{"formula": "BaBeSi", "sg": "Pnma", "xc": "LAK", "calculated bandgap energy [eV]": 0.00}